[G0W0@ωB97X-D3(BJ)//ωB97X-D3(BJ)] gaseous PH(tBu), name: (tert-butyl)hydridophosphorus (remark: not checked against measurements): vertical ionization energy from occupied level 13 (counted from the HOMO, degenerate levels as one) = 22.5 eV, vertical ionization energy from occupied level 14 (counted from the HOMO, degenerate levels as one) = 25.7 eV
[ωB97M-V/C-PCM//B3LYP-D4] reaction in which aqueous peracetic acid oxidizes the silicon–hydrogen bond of the SiH(GeH3)(OH)-H cluster model for SiGe, multistep oxidation in 1 M etchant with 3 extra explicit solvent waters (remark: this method missed its lab check; the change with temperature is unreliable): log10(k_Eyring/s⁻¹) per bond at 80 °C with 1 mol/L etchant = -4.8
[r2SCAN] non-crystalline In–Ga–Zn oxide with [In]:[Ga]:[Zn] = 4:1:1, O atom (bonded to 2 In, 1 Ga and 1 Zn; 3.64 Å from the defect) at an O vacancy holding one H (charge +1; as H on metal; the missing O was bonded to 2 In and 1 Ga; nearest metals Ga at 1.7 Å, In at 2.4 Å, In at 2.6 Å, In at 3.3 Å and In at 3.6 Å) (remark: not checked against measurements; a learned potential made the glass; without the cell's charged background, about 0.2 eV higher per unit of positive charge; with the core hole its sign may differ): initial-state chemical shift of the O 1s binding energy from its mean in the defect-free film = 0.26 eV, O 1s binding energy shift in the initial-state approximation, relative to the same atom without the defect = 0.09 eV
[r2SCAN+rVV10] α-cristobalite SiO2(101) surface with 4.9 single silanol groups per nm², band of the wag of SiH2 bonded to Cl and O (one mode per cell) at the reacting site after the step O-SiMe3* + SiH2Cl2 → O-SiH2Cl* + SiMe3Cl (earlier: SiMe3(NMe2) binds at O-H and loses NMe2 as HNMe2), cell area 1.6 nm² (remark: not checked against measurements; the product may have lower forms): IR band intensity per simulation cell (electric field along the surface normal) = 66 km/mol
[ωB97X-D3(BJ)] protonolysis reaction IrCl(CO)3(g) + HI(g) → IrI(CO)3(g) + HCl(g): S(products) − S(reactants) at 298 K and 1 bar = -5.2 J/(mol K), change in zero-point energy on reaction = 2.2 kJ/mol
[r2SCAN+rVV10//rev-vdW-DF2] the reaction SiCl4* → SiCl3* + Cl* on Si-terminated C54-TiSi2(111) precovered with 8.8 CH3 per nm², 1.36 nm² cell (remark: the same calculation in rev-vdW-DF2 missed its lab check on clean surfaces' barriers; the surface itself rearranges; may include a further rebuilding of the surface; the barrier may be too low, as DFT didn't follow the whole path): reaction barrier measured from the adsorbed reactant = 1.84 eV, transition-state energy relative to the gas-phase reactant = 1.47 eV
[r2SCAN] hexagonal MoP (molybdenum phosphide) (P-6m2), self-supporting film (orientation (0001), thickness 3.02 nm), conduction along [11-20] at 300 K, ordered array of 5.5 nitrogen adatoms per nm² on the upper face of 19 atomic layers ending in molybdenum on both sides (remark: not checked against measurements): Sharvin conductance per unit width = 19.7 G₀/nm, area-normalized ballistic conductance = 0.507 ×10¹⁵ S/m², per-area ballistic conductance ratio (G/A)/(G/A)_bulk = 0.845, conductivity relative to bulk at the same constant relaxation time = 0.565, ballistic conductance ratio G/G_clean (same crystallographic direction) = 0.887
[HSE06] anatase titanium dioxide, Ge-on-Ti substitution, spin magnetic moments of 1 and 0 μB in charge states +1 and 0, respectively (remark: such values missed their lab check): effective vibrational quantum ħΩ at charge +1 along the generalized coordinate Q between charge states +1 and 0 = 39 meV, reorganization energy in charge state 0, from the optimized geometry of charge state +1 = 1.49 eV, Huang–Rhys factor S for relaxation in charge state 0 from the geometry of charge state +1 = 29, effective vibrational quantum ħΩ at charge 0 along the generalized coordinate Q between charge states +1 and 0 = 46 meV, FWHM at 0 K of the luminescence from electron capture by a centre of charge +1 = 0.65 eV